Computed values

VCr in Pm-3m by r2SCAN (remark: doubtful) => mixing energy relative to V and Cr in the Im-3m structure -83.72 meV/atom